Computed values

* RuGe (Pm-3m): r²SCAN modulus of rigidity 80 GPa, Young's modulus E 216 GPa
* Ba3Sn2As4 (P21/c): r²SCAN+rVV10 modulus of rigidity 24 GPa, Young's modulus E 60 GPa
* MgTi4N5 (I4/m): r²SCAN modulus of rigidity 205 GPa, Young's modulus E 491 GPa
* Y<sub>3</sub>BiO<sub>6</sub> (R-3): r²SCAN modulus of rigidity 56 GPa, Young's modulus E 148 GPa
* KScO2 (Pna21): r²SCAN modulus of rigidity 20 GPa, Young's modulus E 53 GPa
* SrV<sub>4</sub>O<sub>9</sub> (P4/n): r²SCAN+U modulus of rigidity 40 GPa, Young's modulus E 96 GPa
* Co2Zn (P43212): r²SCAN modulus of rigidity 67 GPa, Young's modulus E 175 GPa
* Ta<sub>2</sub>ReCo (Fm-3m): r²SCAN modulus of rigidity 114 GPa, Young's modulus E 297 GPa
* CaYCoRuSi<sub>2</sub> (P-4m2): r²SCAN modulus of rigidity 58 GPa, Young's modulus E 141 GPa
* BaNb2O6 (C2221): r²SCAN modulus of rigidity 59 GPa, Young's modulus E 148 GPa
* ScTiCo2Si2 (P21/c): r²SCAN modulus of rigidity 90 GPa, Young's modulus E 224 GPa
* CaNi<sub>3</sub>O<sub>6</sub> (P6<sub>3</sub>/m): r²SCAN+U modulus of rigidity 59 GPa, Young's modulus E 152 GPa